Computed values

[OFR2] InAl₂BP₄ in R3m, Sn(Al) defect (site 1 of 2), 1 of 8 replaced: substitution energy = 2.04 eV
[WC] NiAs-type ScTe in P6₃/mmc, Sb(Sc) defect, 1 of 18 replaced (remark: doubtful: it includes the strain energy of another functional's geometry): substitution energy = 3.66 eV
[PET-OMat-S+D3(BJ) (machine-learned potential)] LiInSi₂O₆ clinopyroxene, Zn(In) defect, 1 of 4 replaced: substitution energy = 1.88 eV
[r2SCAN] NiIn2Te4 in I-4, Fe substituting for Ni, 1 in 5 (remark: doubtful: the cells may be in different spin or electronic states, so their differences needn't come from the stated change): substitution energy = -1.49 eV